With rev-vdW-DF2, we obtain for the band of the skeletal bend at CH bonded to two C and Ru (the 3rd highest in wavenumber of 3 such; 3 modes per cell) at the reacting site after the step RuCp2 → Ru(C5H5)* + C5H5* on uncovered (0001) face of ruthenium (1.0 nm² surface cell) (remark: such values missed their lab check in r2SCAN+rVV10; the product may have lower forms) a harmonic wavenumber (intensity-weighted mean) of 563 cm-1.